Calculations on antipolar orthorhombic Pbca HfO₂ with a scandium cation fraction of 6.25% and a compensating oxygen-vacancy concentration of 1.56% of O sites (epitaxially strained to the (111) plane of the polar phase at +3% biaxial strain, in its own lowest-energy orientation, single Hf₃₀Sc₂O₆₃ SQS) with HSE06 on r2SCAN+rVV10 geometries (remark: not checked against measurements) yield a highest filled level relative to the polar Pca21 film's (aligned at the anions) of -0.05 eV and a lowest empty level relative to the polar Pca21 film's (aligned at the anions) of -0.16 eV.

Calculations on antipolar orthorhombic (Pbca) HfO2 with In on 6.25% of the cation sites and compensating vacancies on 1.56% of the O sites (clamped to the polar phase's (111) plane at -2% biaxial strain, in its own lowest orientation, one quasi-random Hf30In2O63 cell) with HSE06 on r2SCAN+rVV10 geometries (remark: not checked against measurements) yield a highest filled level relative to the polar Pca21 film's (aligned at the anions) of -0.11 eV and a lowest empty level relative to the polar Pca21 film's (aligned at the anions) of -0.09 eV.

Calculations on polar Pca2₁ HfO₂ containing Y on 6.25% of cation sites together with compensating O-site vacancies on 1.56% of O sites (epitaxially strained to the (001) plane of the polar phase at -1% biaxial strain, in its own lowest-energy orientation, single Hf₃₀Y₂O₆₃ SQS) with HSE06 on r2SCAN+rVV10 geometries (remark: not checked against measurements) yield a highest filled level relative to the polar Pca21 film's (aligned at the anions) of 0.00 eV and a lowest empty level relative to the polar Pca21 film's (aligned at the anions) of 0.00 eV.

Calculations on tetragonal (P42/nmc) ZrO₂ doped with 12.5 at.% Ti (cation basis) (epitaxially strained to the (001) plane of the polar phase at 0% biaxial strain, in its own lowest-energy orientation, single Zr₂₈Ti₄O₆₄ SQS) with HSE06 on r2SCAN+rVV10 geometries (remark: not checked against measurements) yield a highest filled level relative to the polar Pca21 film's (aligned at the anions) of -0.15 eV and a lowest empty level relative to the polar Pca21 film's (aligned at the anions) of 0.13 eV.

Calculations on antipolar Pbca-ZrO₂ with 1.56% O-site vacancies that are not charge-compensated (coherent with the polar phase's (001) plane at -2% biaxial strain, in its own energetically preferred orientation, Zr₃₂O₆₃ simulation cell) with HSE06 on r2SCAN+rVV10 geometries (remark: not checked against measurements) yield a highest filled level relative to the polar Pca21 film's (aligned at the anions) of -0.01 eV and a lowest empty level relative to the polar Pca21 film's (aligned at the anions) of -0.14 eV.

Calculations on tetragonal (P42/nmc) Hf0.5Zr0.5O2 with uncompensated vacancies on 3.12% of the O sites (clamped to the polar phase's (111) plane at 0% biaxial strain, in its own lowest orientation, one quasi-random Hf16Zr16O62 cell) with HSE06 on r2SCAN+rVV10 geometries (remark: not checked against measurements) yield a highest filled level relative to the polar Pca21 film's (aligned at the anions) of 0.52 eV and a lowest empty level relative to the polar Pca21 film's (aligned at the anions) of 0.08 eV.

With HSE06 on r2SCAN+rVV10 geometries, we obtain for P42/nmc-phase HfO₂ whose cation sites are 6.25% Mg and whose O sites are 3.12% vacant, the vacancies compensating the dopant (epitaxially strained to the (111) plane of the polar phase at +2% biaxial strain, in its own lowest-energy orientation, single Hf₃₀Mg₂O₆₂ SQS) (remark: not checked against measurements; the tetragonal cell is distorted, and is tetragonal only on average) a highest filled level relative to the polar Pca21 film's (aligned at the anions) of -0.03 eV and a lowest empty level relative to the polar Pca21 film's (aligned at the anions) of 0.28 eV.

With HSE06 on r2SCAN+rVV10 geometries, we obtain for polar Pca2₁ ZrO₂ with anion-site N at 3.12% and charge-compensating O vacancies at 1.56% of the O sites (coherent with the polar phase's (001) plane at 0% biaxial strain, in its own energetically preferred orientation, Zr₃₂O₆₁N₂ simulation cell) (remark: not checked against measurements) a highest filled level relative to the polar Pca21 film's (aligned at the anions) of 0.00 eV and a lowest empty level relative to the polar Pca21 film's (aligned at the anions) of 0.00 eV.

With HSE06 on r2SCAN+rVV10 geometries, we obtain for Gd-doped m-ZrO₂ (P21/c), 12.5 cat% Gd, with 3.12% compensating O vacancies (epitaxially strained to the (001) plane of the polar phase at 0% biaxial strain, in its own lowest-energy orientation, single Zr₂₈Gd₄O₆₂ SQS) (remark: not checked against measurements; a more distorted form of the stress-free polar phase is lower; 4f levels left out) a highest filled level relative to the polar Pca21 film's (aligned at the anions) of -0.09 eV and a lowest empty level relative to the polar Pca21 film's (aligned at the anions) of 0.02 eV.

Calculations on monoclinic ZrO₂, space group P21/c, with Ce substituted on 6.25% of the cation sublattice (epitaxially strained to the (001) plane of the polar phase at +3% biaxial strain, in its own lowest-energy orientation, single Zr₃₀Ce₂O₆₄ SQS) with HSE06 on r2SCAN+rVV10 geometries (remark: not checked against measurements) yield a highest filled level relative to the polar Pca21 film's (aligned at the anions) of 0.00 eV and a lowest empty level relative to the polar Pca21 film's (aligned at the anions) of 0.26 eV.

Calculations on antipolar orthorhombic Pbca Hf₀.₅Zr₀.₅O₂ with a beryllium cation fraction of 3.12% and a compensating oxygen-vacancy concentration of 1.56% of O sites (epitaxially strained to the (111) plane of the polar phase at 0% biaxial strain, in its own lowest-energy orientation, single Zr₁₆Hf₁₅BeO₆₃ SQS) with HSE06 on r2SCAN+rVV10 geometries (remark: not checked against measurements) yield a highest filled level relative to the polar Pca21 film's (aligned at the anions) of -0.07 eV and a lowest empty level relative to the polar Pca21 film's (aligned at the anions) of 0.02 eV.

Calculations on polar orthorhombic (Pca21) ZrO2 with Ba on 6.25% of the cation sites and compensating vacancies on 3.12% of the O sites (clamped to the polar phase's (111) plane at 0% biaxial strain, in its own lowest orientation, one quasi-random Zr30Ba2O62 cell) with HSE06 on r2SCAN+rVV10 geometries (remark: not checked against measurements) yield a highest filled level relative to the polar Pca21 film's (aligned at the anions) of 0.00 eV and a lowest empty level relative to the polar Pca21 film's (aligned at the anions) of 0.00 eV.

Calculations on tetragonal (P42/nmc) Hf0.5Zr0.5O2 with Y on 12.5% of the cation sites and compensating vacancies on 3.12% of the O sites (clamped to the polar phase's (111) plane at +2% biaxial strain, in its own lowest orientation, one quasi-random Hf14Zr14Y4O62 cell) with HSE06 on r2SCAN+rVV10 geometries (remark: not checked against measurements; the polar phase is strongly distorted; the tetragonal cell is distorted, and is tetragonal only on average) yield a highest filled level relative to the polar Pca21 film's (aligned at the anions) of -0.03 eV and a lowest empty level relative to the polar Pca21 film's (aligned at the anions) of 0.12 eV.

With HSE06 on r2SCAN+rVV10 geometries, we obtain for tetragonal (P42/nmc) HfO2 with Er on 6.25% of the cation sites and compensating vacancies on 1.56% of the O sites (clamped to the polar phase's (111) plane at 0% biaxial strain, in its own lowest orientation, one quasi-random Hf30Er2O63 cell) (remark: not checked against measurements; the tetragonal cell is distorted, and is tetragonal only on average; 4f levels left out) a highest filled level relative to the polar Pca21 film's (aligned at the anions) of -0.08 eV and a lowest empty level relative to the polar Pca21 film's (aligned at the anions) of 1.13 eV.